Computed values

Compound	Space group	System	Functional	Result
TaNb10	C2/m	at 5 GPa	PBEsol	density of states within about 0.4 eV of the Fermi energy 1.345 states/eV per atom
La5Zn2Sn	I4/mcm	-	HSE06	density of states within about 0.4 eV of the Fermi energy 0.895 states/eV per atom
Ba5SrLa2In8	I4/mmm	(100) in-plane biaxial strain of -1%	HSE06	density of states within about 0.4 eV of the Fermi energy 0.535 states/eV per atom; elastic strain energy 1.762 meV per atom; half-trace of the in-plane stress tensor (compression negative) -0.780 GPa
In2Sb4N3P3	P3m1	on the lattice of Ga2Sb4N3P3	rVV10	density of states within about 0.4 eV of the Fermi energy 0.376 states/eV per atom